First-principles data

PBEsol on HSE06 geometries predicts that the (Hf_Zr + Cl_O) complex in monoclinic ZrO2 (space group P21/c, monoclinic) (charge 0, spin 1/2, on the O site with 3 Zr at a mean 2.09 Å, about C1 symmetry, nucleus: Zr with 6 O at 2.10 to 2.27 Å and 1 Cl at 2.44 Å, with the most spin) (remark: hardly checked against measurements for such a metal; the orbital term is left out, and may be large; the isotropic part lacks core polarization) has a Zr-91 spin-dipolar hyperfine constant A_dip (A∥ = A_iso + 2A_dip) of -8.84 MHz.